First-principles data

r2SCAN gives V_O–H complex near the a-SiO2/a-InGaZnO4 interface (depth in a-SiO2 = 1.5 Å, relative to interface 2) (remark: one site in one model; shallow levels aren't counted; the passivant doesn't stay bonded at the defect; includes a wider rearrangement of the stack) a most stable charge state over the full E_F range of the a-InGaZnO4 bandgap of 3 e.